Simulation summary

monoclinic arsenic(III) selenide (As2Se3) (C2/m, no. 12), two-dimensional crystal, 1-layer-thick film | PBEsol+D3 | EA 4.45 eV
Sn2SSe (Pmc21), sheet, 3 layers | DFT (LDA) (remark: doubtful) | EA 3.99 eV